## amorphous InGaZnO4 quenched at 3 K/ps, O atom (bonded to 2 In and 2 Ga at 1.88 to 2.42 Å), quenched, defect-free, sample ID 4
LAK on r2SCAN geometries results
remark: such values missed their lab check; a learned potential made the glass; the sign means little, as η is near 1
quadrupole coupling C_Q of ¹⁷O: -3.66 MHz